With rev-vdW-DF2, we obtain for a free-standing 2D crystal of ordered Cd₀.₅Zn₀.₅I₂ an electron affinity of 4.30 eV.

Calculations on a free-standing 2D crystal of ordered PbS₀.₂₅Se₀.₂₅Te₀.₅ with LDA (remark: doubtful) yield an electron affinity of 4.39 eV.

With GGA-PBEsol, we obtain for a free-standing 2D crystal of Sn₃V₂O₈ an electron affinity of 3.53 eV.

Calculations on a free-standing 2D crystal of Sn₂ZrS₆ (lattice fixed to that of Sn₂GeS₆) with r²SCAN yield an electron affinity of 5.69 eV.

With revPBE, we obtain for a free-standing 2D crystal of ordered GaSe₀.₅S₀.₅ (isotropic in-plane strain of -2%) (remark: doubtful) an electron affinity of 3.68 eV.

With GGA-PBEsol, we obtain for a sheet of Sb4SSe3Te2 an electron affinity of 4.82 eV.

Calculations on a free-standing 2D crystal of CdCl₂ with LDA yield an electron affinity of 4.29 eV.

Calculations on a free-standing 2D crystal of ordered Sn₀.₅Ge₀.₅Bi₂Te₄ (uniaxial Δa/a_0 = +2%, with a the shortest lattice vector) with HSE yield an electron affinity of 4.31 eV.

Calculations on a sheet of CoBr2 with MS2 yield an electron affinity of 4.88 eV.

Calculations on a free-standing 2D crystal of ordered W₀.₅Mo₀.₅S₂ with HSE06@PBE yield an electron affinity of 3.61 eV.

Calculations on a free-standing 2D crystal of ordered W₀.₅Mo₀.₅Se₂ with r²SCAN yield an electron affinity of 3.73 eV.

With PBE0@PBE, we obtain for a free-standing 2D crystal of ordered AlTe₀.₂₅Se₀.₅S₀.₂₅ (+4% in-plane uniaxial strain perpendicular to the shortest lattice vector) (remark: doubtful) an electron affinity of 3.34 eV.